Calculated properties

Crystal	Symmetry	System	Functional	Length of the H–Te bond at the defect center in a supercell of 64 lattice sites with single-k-point sampling [angstrom]
ZnTe	F-43m	vacancy of Zn next to interstitial H, charge -1, C3v symmetry	HSE06 at r²SCAN's lattice	1.669